Computed values

## (101) face of alpha-cristobalite SiO2 carrying 4.9 hydroxyls per square nanometre as single silanols, surface O atom (bonded to H and Si, and to Al of the adsorbate; donating an H bond to O; 0.1 Å below the adsorbate-free surface's top heavy atom) beside the adsorbed product of the step O-AlMe2* + H → O-AlMe(CH2)* + H2 (earlier: AlMe3 monomer binds at O-H and loses Me as CH4), coverage 0.61 per nm²
PBEsol ΔSCF on r2SCAN+rVV10 geometries results
remark: its lab check passed, but had no case like this; the product may have lower forms
O 1s binding energy (referenced to the vacuum level of the adsorbate-free surface, calibrated to one measured line): 539.66 eV
O 1s binding energy shift relative to the substrate peak: 1.72 eV

## clean Cu(111), O atom (bonded to H and C) of intact adsorbed acetic acid, coverage 1.14 per nm²
r2SCAN ΔSCF on r2SCAN+rVV10 geometries results
O 1s binding energy (referenced to the Fermi level, calibrated to one measured line): 533.53 eV

## clean α-Al2O3(0001), surface O atom (bonded to 3 Al, and to Si of the adsorbate; 0.1 Å below the adsorbate-free surface's top heavy atom) beside reacted SiH2Cl2 (split into SiH2 (on O) and 2 × Cl (on Al)), coverage 0.73 per nm²
HSE06 ΔSCF on r2SCAN+rVV10 geometries results
remark: its lab check passed, but had no case like this; other products may be lower
O 1s binding energy (referenced to the vacuum level of the adsorbate-free surface, calibrated to one measured line): 536.64 eV
O 1s binding energy shift relative to the substrate peak: 1.41 eV

## hydroxylated monoclinic HfO2(-111), with 2.3 terminal OH and 2.3 bridging OH per nm², surface O atom (bonded to H and Hf, and to Al of the adsorbate; donating an H bond to O; level with the adsorbate-free surface's top heavy atom) beside intact adsorbed AlMe2Cl, coverage 0.76 per nm²
PBEsol ΔSCF on r2SCAN+rVV10 geometries results
remark: its lab check passed, but had no case like this
O 1s binding energy (referenced to the vacuum level of the adsorbate-free surface, calibrated to one measured line): 536.78 eV
O 1s binding energy shift relative to the substrate peak: 1.43 eV

## SiO2 on the {0001} faces of 4H-SiC, mean line of the regular O atoms inside the amorphous SiO2 in a stack
PBEsol ΔSCF on HSE06 geometries results
remark: one small model of the interface
binding-energy separation between the O 1s core level and the 4H-SiC VBM (calibrated with one measured line): 531.48 eV

## (0001)-oriented wurtzite-phase ZnO, surface-hydroxylated to 5.6 bridging OH groups/nm², O atom (bonded to H and C, and to Zn of the surface; accepting an H bond from O, donating an H bond to O) of intact adsorbed EtOH, coverage 0.92 per nm²
PBEsol ΔSCF on r2SCAN+rVV10 geometries results
remark: the slab has an unscreened polarization field; the slab's own field lowers the top's lines by roughly 0.2 eV against the substrate's; at best metastable, as a reacted form is lower; a bond of the surface opens
O 1s binding energy (referenced to the vacuum level of the adsorbate-free surface, calibrated to one measured line): 535.63 eV
O 1s binding energy shift relative to the substrate peak: 2.11 eV

## clean surface of InGaZnO4 in the amorphous phase, surface O atom (bonded to 2 Si of the adsorbate; 0.7 Å above the adsorbate-free surface's top heavy atom) beside reacted Si2H6 (split into H3OSi (with O from the slab, with no bond to the surface) and SiH3 (on O)), coverage 0.86 per nm²
PBEsol ΔSCF on r2SCAN+rVV10 geometries results
remark: its lab check passed, but had no case like this; one small patch, and a learned potential made the glass; other products may be lower
O 1s binding energy (referenced to the vacuum level of the adsorbate-free surface, calibrated to one measured line): 537.54 eV
O 1s binding energy shift relative to the substrate peak: 1.46 eV

## clean AlN(10-10), O atom (in ClMoO2; bonded to Mo) of reacted MoO2Cl2 (split into ClMoO2 (on Al and N) and Cl (on Al)), coverage 1.08 per nm²
HSE06 ΔSCF on r2SCAN+rVV10 geometries results
remark: its lab check passed, but had no case like this; other products may be lower
O 1s binding energy (referenced to the vacuum level of the adsorbate-free surface, calibrated to one measured line): 535.26 eV

## O(2×2)/Ru(0001) surface with hcp-site O at 1/4 ML coverage, O atom (bonded to O, and to Ru of the surface) of intact adsorbed O3, coverage 0.99 per nm²
PBEsol ΔSCF on r2SCAN+rVV10 geometries results
remark: at best metastable, as a reacted form is lower
O 1s binding energy (referenced to the Fermi level, calibrated to one measured line): 531.12 eV

## hydroxylated MgO(111) (13.1 bridging OH/nm²), surface O atom (bonded to H and 3 Mg, and to Al of the adsorbate; donating an H bond to O; 0.3 Å above the adsorbate-free surface's top heavy atom) beside intact adsorbed AlMe3, coverage 1.09 per nm²
HSE06 ΔSCF on r2SCAN+rVV10 geometries results
remark: its lab check passed, but had no case like this
O 1s binding energy (referenced to the vacuum level of the adsorbate-free surface, calibrated to one measured line): 534.69 eV
O 1s binding energy shift relative to the substrate peak: 2.61 eV

## bare Si(100) slab with p(2×2) dimer buckling, O atom (bonded to C, and to Si of the surface) of intact adsorbed hexafluoroacetylacetone (enol), coverage 0.85 per nm²
r2SCAN ΔSCF on r2SCAN+rVV10 geometries results
remark: its lab check passed, but had no case like this
O 1s binding energy (referenced to the vacuum level of the adsorbate-free surface, calibrated to one measured line): 537.48 eV

## amorphous Al2O3 layer between (001)-oriented TiN electrodes with an additional 5.2 oxygen atoms per square nanometre, added O atom (bonded to 1 Al at 1.87 Å and 2 Ti at 1.88 to 2.10 Å; 2.1 Å into the amorphous Al2O3 from the electrode's outer plane) at interstitial O (2.1 Å into the amorphous Al2O3 from the electrode's outer plane) in a stack
r2SCAN ΔSCF results
remark: atoms' shifts narrowly missed their lab check; one small model of the interface; the stack has a lower, rebuilt form; includes a wider rearrangement of the stack; atoms move off their sites; the oxide's binding energies are probably too high
O 1s binding energy relative to the Fermi level, calibrated to one measured line: 530.83 eV